Task: estimate the PBEsol on HSE06 geometries result for beryllium substituting for silicon (BeSi) in 4H-SiC in P6<sub>3</sub>mc, no. 186 (4H polytype, Si(h) site, q = -1, S = 1/2, symmetry ~Cs).
Answer: summed spin population Σρ(Be) 0.05 electrons, summed spin population Σρ(C) 0.88 electrons and summed spin population Σρ(Si) 0.08 electrons

Task: estimate the HSE06 result for a beryllium–titanium defect pair (BeGa–TiGa) in beta-Ga<sub>2</sub>O<sub>3</sub> (charge state +1, total spin 1/2, on two Ga sites coordinated by 4 and 6 O atoms at average distances of 1.84 and 2.00 Å respectively, approximate point group Cs).
Answer: summed spin population Σρ(Be) -0.01 electrons, summed spin population Σρ(Ga) -0.01 electrons, summed spin population Σρ(O) 1.02 electrons and summed spin population Σρ(Ti) 0.00 electrons